DFT results

crystal  symmetry  case  theory  result
MgCaF4  C2/c  -  r2SCAN meta-GGA  εs 7.0
Er2O2S  P-3m1  300 K  r2SCAN meta-GGA  phonon frequency at 50% of cumulative κ_lat (grain size 100 nm) 93 1/cm; phonon frequency at 90% of cumulative κ_lat (grain size 100 nm) 187 1/cm
In2Ca3P4  Pnnm  hole transport  HSE06+SOC  (S²σ/τ)_max at room temperature subject to abs(S) ≥ 100 μV/K 2.8 ×10¹⁰ W/(m K² s); (S²σ/τ)_max at T = 600 K subject to abs(S) ≥ 100 μV/K 12 ×10¹⁰ W/(m K² s)
Na2SiO2(OH)2·4H2O  P-1  conduction-band electrons  r2SCAN+SOC  (S²σ/τ)_max at room temperature 3.0 ×10¹⁰ W/(m K² s); (S²σ/τ)_max at T = 600 K 8.3 ×10¹⁰ W/(m K² s); (S²σ/τ)_max at T = 900 K 15 ×10¹⁰ W/(m K² s)